r2SCAN+rVV10 gives the reaction Ru(PhEt)(Et-chd) → Ru(PhEt)* + Et-chd* (Ru(PhEt)(Et-chd) = (1-ethyl-1,4-cyclohexadiene)(ethylbenzene)ruthenium) at a full inhibitor layer of aniline (bound by aniline → C6H6N* + ½ H2; 1.9 per nm²) on bare (0001) face of ruthenium (cell footprint 1.57 nm²) (remark: an unconfirmed saddle; the inhibitors move aside, over an unknown barrier) a r<sub>TS</sub>(Ru–C), shortest of 5 reacting contacts of 2.10 angstrom, a longest of 5 reacting Ru–C distances in the TS geometry of 2.89 angstrom and a d(Ru–Ru) of the reacting atoms at the TS of 2.96 angstrom.